PBEsol predicts that In2 Pt5 Sc1 (space group I4/mmm, tetragonal) (under biaxial strain of +1.5% in the (001) plane) has a calculated band gap Eg of 0.00 eV.
HSE06 predicts that Ba1 Ca1 In1 O6 Ru1 (space group F-43m, cubic) (remark: not the ground state) has a calculated band gap Eg of 2.39 eV.